DFT (LDA) run on Ge2NBr (space group Pmn21), sheet, 1 layer finished: electron affinity = 4.7 eV
PBE+D3(BJ) run on SnGeSb4Te8 (space group No. 8), free-standing 2D crystal, 1 layer (remark: doubtful) finished: electron affinity = 4.7 eV
revPBE run on (11-20) AlVC2 surface (space group No. 186), 6.6 Å film finished: electron affinity = 3.7 eV
HSE06@PBE run on GaSe (space group C2/m), sheet, 1 layer finished: electron affinity = 3.3 eV; vs experiment: GaSe (phase not stated): electron affinity = 3.35 eV
r2SCAN+rVV10 run on (110) zircon-type lutetium vanadate surface, 10.0 Å film finished: electron affinity = 4.9 eV
WC run on Bi3SbSe4Te2, sheet finished: electron affinity = 5.0 eV
HSE06@PBE run on (100) thallium gallium ditelluride surface (space group No. 140), 12.5 Å film finished: electron affinity = 4.6 eV
DFT-PBEsol run on (10-10) wurtzite gallium(III) antimonide surface (space group No. 186), 11.2 Å film finished: electron affinity = 4.1 eV; vs experiment: GaSb (zincblende, F-43m): electron affinity = 4.03 eV (300 K)
vdW-DF-C09 run on (10-10) dicalcium nitride hydride surface (space group No. 164), 9.0 Å film finished: electron affinity = 0.7 eV
DFT (LDA) run on (001) monoclinic hafnium dioxide surface, 10.4 Å film (remark: doubtful: the cells may differ in a second way, such as a distortion that only some of them made, so their differences needn't come from the stated change) finished: electron affinity = 3.8 eV; vs experiment: HfO2 (phase not stated): electron affinity = 2.7 eV
PBEsol+D3(BJ) run on alpha-NaAlO2 (space group R-3m), (11-20) surface, 5.7 Å film finished: electron affinity = 1.8 eV
DFT-PBEsol run on MoW2S6, S_Mo^0 center in a sheet, 36-atom cell finished: electron affinity = 4.9 eV
SCAN run on HfZrSeS2O3, free-standing 2D crystal (remark: doubtful) finished: electron affinity = 4.2 eV
HSE06@PBE run on cesium hexabromoplatinate(IV), film with its surfaces parallel to the (110) planes, about 8 Å thick (on the ordered crystal's own axes), with I for the outermost Br finished: electron affinity = 4.6 eV
PBE0@PBE run on (010) lanthanum orthotantalate surface (space group No. 15), 5.7 Å film (remark: doubtful) finished: electron affinity = 0.8 eV
DFT (LDA) run on sinoite (disilicon dinitride oxide), (110) facet, 9.3 Å film finished: electron affinity = 3.3 eV